Relaxed structures from a DFT study of the etch step Cl2(g) → Cl (on 1 Ga) + Cl (on 1 Sb) (Cl2 breaking its Cl-Cl bond) on bare GaSb(110)

They can include metastable forms, forms that only their symmetry keeps from distorting, and reference structures, such as a clean host or a free molecule. Many lattices were held, and may come from another functional. Learned potentials proposed many of the starting structures, and made any amorphous part.

A slab (2 Cl, 30 Ga and 30 Sb atoms), relaxed in r2SCAN+rVV10 with the first 24 atoms held:
62
Lattice="12.9496 0 0 0 12.209 0 0 0 27.5" pbc="T T F"
Sb 2.157 4.775 6.002
Sb 6.475 4.777 6
Sb 10.793 4.775 6.002
Sb 2.159 10.876 6
Sb 6.475 10.875 6
Sb 10.791 10.876 6
Ga 0 3.484 6.759
Ga 4.317 3.487 6.758
Ga 8.633 3.487 6.758
Ga 0 9.585 6.756
Ga 4.316 9.586 6.758
Ga 8.633 9.586 6.758
Sb 0 1.48 8.437
Sb 4.318 1.482 8.436
Sb 8.632 1.482 8.436
Ga 2.156 6.043 8.356
Ga 6.475 6.041 8.355
Ga 10.794 6.043 8.356
Sb 0 7.59 8.443
Sb 4.316 7.584 8.438
Sb 8.634 7.584 8.438
Ga 2.16 12.147 8.351
Ga 6.475 12.145 8.352
Ga 10.789 12.147 8.351
Sb 2.165 10.659 10.547
Ga 0 3.025 10.611
Ga 4.32 3.013 10.612
Ga 8.622 3.003 10.614
Sb 2.165 4.574 10.602
Sb 6.475 4.568 10.582
Sb 10.776 4.552 10.584
Ga 4.338 9.141 10.585
Ga 8.642 9.144 10.592
Ga 12.934 9.151 10.582
Sb 6.485 10.691 10.607
Sb 10.789 10.698 10.599
Ga 2.199 0.043 12.662
Sb 4.322 7.54 12.708
Sb 12.947 7.49 12.66
Sb 8.638 7.584 12.726
Sb 8.617 1.48 12.802
Sb 12.945 1.497 12.793
Sb 4.337 1.571 12.816
Ga 6.508 6.003 12.83
Ga 10.764 5.99 12.827
Ga 10.789 12.15 12.843
Ga 6.427 12.16 12.845
Ga 2.173 5.949 12.91
Ga 12.651 9.395 14.377
Ga 8.62 9.561 14.434
Ga 0.056 3.498 14.508
Ga 8.62 3.519 14.481
Ga 4.595 9.455 14.462
Sb 2.113 10.485 14.683
Ga 4.385 3.23 14.909
Sb 6.485 4.841 15.184
Sb 10.813 4.781 15.203
Sb 10.744 10.9 15.246
Sb 2.214 4.759 15.266
Sb 6.539 10.946 15.276
Cl 1.784 11.965 16.501
Cl 4.644 1.863 16.636

A slab (2 Cl, 30 Ga and 30 Sb atoms), relaxed in r2SCAN+rVV10 with the first 24 atoms held:
62
Lattice="12.9496 0 0 0 12.209 0 0 0 27.5" pbc="T T F"
Sb 2.157 4.775 6.002
Sb 6.475 4.777 6
Sb 10.793 4.775 6.002
Sb 2.159 10.876 6
Sb 6.475 10.875 6
Sb 10.791 10.876 6
Ga 0 3.484 6.759
Ga 4.317 3.487 6.758
Ga 8.633 3.487 6.758
Ga 0 9.585 6.756
Ga 4.316 9.586 6.758
Ga 8.633 9.586 6.758
Sb 0 1.48 8.437
Sb 4.318 1.482 8.436
Sb 8.632 1.482 8.436
Ga 2.156 6.043 8.356
Ga 6.475 6.041 8.355
Ga 10.794 6.043 8.356
Sb 0 7.59 8.443
Sb 4.316 7.584 8.438
Sb 8.634 7.584 8.438
Ga 2.16 12.147 8.351
Ga 6.475 12.145 8.352
Ga 10.789 12.147 8.351
Ga 4.339 3.041 10.585
Ga 8.638 3.041 10.592
Ga 12.933 3.039 10.579
Sb 2.162 4.556 10.553
Sb 6.484 4.592 10.607
Sb 10.79 4.59 10.596
Ga 4.323 9.12 10.613
Ga 8.621 9.102 10.615
Ga 12.947 9.138 10.614
Sb 2.166 10.679 10.594
Sb 6.478 10.672 10.579
Sb 10.77 10.658 10.578
Sb 4.323 1.44 12.706
Sb 12.942 1.385 12.657
Sb 8.626 1.476 12.722
Ga 2.197 6.157 12.663
Ga 10.786 6.045 12.84
Ga 6.429 6.057 12.846
Sb 8.618 7.587 12.805
Sb 12.942 7.607 12.794
Sb 4.34 7.679 12.816
Ga 6.5 12.096 12.83
Ga 10.756 12.095 12.819
Ga 2.173 12.063 12.891
Ga 12.645 3.292 14.372
Ga 8.605 3.457 14.428
Ga 4.585 3.352 14.468
Ga 0.067 9.612 14.506
Ga 8.633 9.628 14.479
Sb 2.104 4.387 14.682
Ga 4.392 9.336 14.911
Sb 10.734 4.79 15.24
Sb 2.226 10.876 15.248
Sb 6.495 10.945 15.188
Sb 10.824 10.893 15.199
Sb 6.53 4.844 15.277
Cl 1.77 5.865 16.502
Cl 4.615 7.972 16.644
